DFT results

compound, symmetry, system, theory, remark, ΔEf(q = -3) with the Fermi energy at the VBM [eV]
ordered Ga0.875Al0.125As, "F-43m, #216", "Rh atom occupying a Ga lattice site (Rh_Ga), ordered alloy, 4a site coordinated by 4 As at an average distance of 2.46 Å, under the growth conditions most favorable for this defect, Δμ_Rh = -1.3 eV and Δμ_Ga = -0.68 eV relative to the elemental phases", r2SCAN with HSE06 band edges, the defect may not keep this charge in a larger cell; not checked against measurements, 7.02